Calculated properties

formula	symmetry	method	remark	mixing energy relative to YLuF<sub>6</sub> and YLuCl<sub>6</sub> in the Fm-3m structure [meV/atom]
YLuCl<sub>5</sub>F	I4mm, tetragonal	DFT (PBEsol)	doubtful: the cell and its end members may not have kept one structure	13.47
YLuCl<sub>3</sub>F<sub>3</sub>	Fmm2, orthorhombic	PET-MAD-S 1.6 (machine-learned potential)	doubtful: the cell and its end members may not have kept one structure	-8.247